DFT results

Compound & Space group & Theory & Softest optical mode frequency at q = 0 (negative if unstable) [cm⁻¹] \\
\hline
hexagonal FeMn & P-6m2 & DFT (PBEsol) & 213.3 \\